Computed values

With EV93, we obtain for tetragonal Ti₂Nb₂MoNi (P4mm, tetragonal) (+3% biaxial strain in the (110) plane) a density of states within about 0.2 eV of the Fermi level of 1.035 states/eV per atom.

With DFT-LDA, we obtain for tetragonal FeCo₅Li₂ (I4/mmm, tetragonal) a density of states within about 0.2 eV of the Fermi level of 0.989 states/eV per atom, a spin polarisation near the Fermi level of -47.25 % and a largest spin moment on one atom of 2.334 μB.

Calculations on tetragonal CaAuP (I4̄m2, tetragonal) with AM05+U+SOC yield a density of states within about 0.2 eV of the Fermi level of 0.264 states/eV per atom.

With DFT (PBEsol), we obtain for hexagonal Li₃Y₃AgCuZn (P6̄, hexagonal) a density of states within about 0.2 eV of the Fermi level of 0.971 states/eV per atom.

Calculations on tetragonal Sc₅RhPt₄ (P4/mmm, tetragonal) with DFT-LDA yield a density of states within about 0.2 eV of the Fermi level of 0.580 states/eV per atom.

Calculations on monoclinic PtCd₂Ag₂ (Cm, monoclinic) with HSEsol yield a density of states within about 0.2 eV of the Fermi level of 0.268 states/eV per atom.

Calculations on cubic TaNb₃B₄ (Pm3̄m, cubic) (+1.6% uniaxial strain along [110], other dimensions held) with SG4 yield a density of states within about 0.2 eV of the Fermi level of 0.218 states/eV per atom, an energy relative to the unstrained cell of 4.196 meV/atom and a uniaxial stress, positive in tension of 7.102 GPa.

Calculations on cubic RbLaV₂O₆ (Fm3̄m, cubic) with WC yield a density of states within about 0.2 eV of the Fermi level of 0.335 states/eV per atom.

With DFT (PBEsol), we obtain for orthorhombic MoRu₅ (Cmmm, orthorhombic) (+2% biaxial strain in the (001) plane, other dimensions held) a density of states within about 0.2 eV of the Fermi level of 1.142 states/eV per atom, an energy relative to the unstrained cell of 21.91 meV/atom and a mean in-plane stress, positive in tension of 13.05 GPa.

Calculations on trigonal CSe₂ (P3̄m1, trigonal) with rev-vdW-DF2 yield a density of states within about 0.2 eV of the Fermi level of 0.618 states/eV per atom, a mean Fermi velocity of 5.816 10⁵ m/s and an energy relative to the R-3c structure of 585.7 meV/atom.

With AM05+SOC, we obtain for tetragonal Pd₂Ni₂Al (I4/mmm, tetragonal) a density of states within about 0.2 eV of the Fermi level of 0.991 states/eV per atom, a largest spin moment on one atom of 0.532 μB and a largest orbital moment on one atom, in size of 0.057 μB.

With DFT (PBEsol), we obtain for monoclinic Nb₂Se₃ (P2₁/m, monoclinic) (+1.5% shear strain between [001] and [010]) a density of states within about 0.2 eV of the Fermi level of 0.441 states/eV per atom, an energy relative to the unstrained cell of 0.762 meV/atom and a shear stress of 0.831 GPa.

With rev-vdW-DF2, we obtain for PtTaF6 (C2/m) (-3.6% biaxial strain in the (100) plane, other dimensions held) a density of states within about 0.2 eV of the Fermi level of 0.481 states/eV per atom, an energy relative to the unstrained cell of 15.54 meV/atom and a mean in-plane stress, positive in tension of -4.123 GPa.

With r2SCAN meta-GGA, we obtain for orthorhombic GeSiC (Ima2, orthorhombic) a density of states within about 0.2 eV of the Fermi level of 0.348 states/eV per atom.

Calculations on orthorhombic Ti₃Sn (Cmcm, orthorhombic) (at 4 GPa) with HSE06 hybrid DFT yield a density of states within about 0.2 eV of the Fermi level of 0.591 states/eV per atom.

With DFT (PBEsol), we obtain for tetragonal BaLaMnRuO₆ (I4̄, tetragonal) (remark: doubtful: a missing or small moment may come from starting with too little spin, or none) a density of states within about 0.2 eV of the Fermi level of 0.712 states/eV per atom, a spin polarisation near the Fermi level of 16.82 % and a largest spin moment on one atom of 2.723 μB.